Simulation summary

| Formula | Space group | System | Theory | Remark | Result |
|---|---|---|---|---|---|
| La2FeAlO6 | R-3 | neutral Al-on-Fe antisite, 40-atom cell | DD-RSH-CAM | not the ground state | calculated largest eigenvalue gap in the neighborhood of the Fermi level 5.853 eV; calculated gap between the highest occupied and lowest unoccupied levels 5.853 eV; total spin moment per cell 15 Bohr magnetons; largest on-site spin moment 4.371 Bohr magnetons |
| L12 TiPt3 | - | Mo substituting for Ti, 1 out of 8 | HSE06 | - | substitutional energy 3.39 eV |
| Pb3S2Se | P21/m | (010) surface, 8.4 Å film | LAK | - | calculated band gap 1.79 eV |
| Ba2UNiO6 | Fm-3m, no. 225 | - | PET-OMat-S (machine-learned potential) | - | VRH shear modulus G 52.63 GPa; Hill Young's modulus E_H 136.4 GPa; elastic tensor component C11 170.5 GPa; elastic tensor component C12 81.51 GPa; elastic tensor component C44 58.88 GPa; Poisson's ratio (Voigt–Reuss–Hill average) 0.295 |
| Ba2SrReO6 | C2/m, no. 12 | neutral O interstitial, 30-atom simulation cell, with respect to the elemental phases | r²SCAN+rVV10 | doubtful: it includes the strain energy of another functional's geometry | energy of formation -1.27 eV |
| CoNi5Cu4 | P4/mmm | (110) surface, 5.2 Å film | PBEsol | doubtful | spin polarization around the Fermi energy -70.11 % |
| B2NP | P-4m2 | (100) surface, 10.1 Å film | BEEF-vdW | - | ionization energy 5.23 eV |
| AgInGeO4 | I-4, no. 82 | (100)-oriented surface, 8.1 Å thick film | PBEsol | - | CBM depth below vacuum 5.89 eV |
| FePd4Co3Pt | Cm, no. 8 | - | EAM (force field) | - | B_0 201 GPa |
| MgCN2 (magnesium cyanamide) | I-42d, no. 122 | (110)-oriented surface, 12.6 Å thick film | MS1 | doubtful: the cells may differ in a second way, such as a distortion that only some of them made, so their differences needn't come from the stated change | ionization energy 6.43 eV |
| CoAgCu5 | R3m, no. 160 | (11-20)-oriented surface, 3.9 Å thick film | EAM (force field) | - | surface formation energy 1.64 J m-2 |
| CaMnSb2 | P4/nmm | (100) surface, 4.3 Å film | PBEsol | not the ground state; doubtful | spin polarization around the Fermi energy -5.99 % |